Computed values

* ZrC (zirconium(IV) carbide) (No. 225), Ag impurity, rich limits set by the pure elements or spontaneous vacancies, ignoring other compounds: RPBE on r2SCAN geometries (remark: the same calculation in r2SCAN missed its lab check; this route is in doubt) equilibrium activation energy Q for diffusion via Zr vacancies in the Zr-rich limit, measured from its lowest-energy site 10.23 eV, activation energy for Zr-vacancy-mediated diffusion at equilibrium under C-rich conditions, referenced to the most stable site 7.61 eV
* ZrB2 (P6/mmm), dissolved Rh, rich limits set by the pure elements or spontaneous vacancies, ignoring other compounds: PBEsol on r2SCAN geometries (remark: the same calculation in r2SCAN missed its lab check; may not be converged with the cell's size; this route is in doubt) equilibrium activation energy Q for diffusion via Zr vacancies in the Zr-rich limit, measured from its lowest-energy site 12.19 eV, activation energy for Zr-vacancy-mediated diffusion at equilibrium under B-rich conditions, referenced to the most stable site 6.85 eV